{"compound": "Bi1 F1 S2 Sr1", "system": "point defect As(S) (4-fold site) in a sheet, As doping level: 25%", "method": "PBEsol", "unit-cell parameter a [Å]": 3.967, "height difference Δz between the highest and lowest atoms [Å]": 11.56, "average bond length at the dopant site (4 nearest neighbors) [Å]": 2.935, "relative change in area per atom [%]": -1.300}